Task: estimate the HISS+SOC result for orthorhombic CN₂NbV₂ (#38) (cell parameters taken from NbMo₂CN₂).
Answer: density of states N(E) averaged over approximately EF ± 0.2 eV 0.337 states/eV per atom

Task: estimate the r2SCAN result for tetragonal AgAlS₂ (#115).
Answer: lowest zone-center optical phonon frequency (negative if imaginary) 63.87 1/cm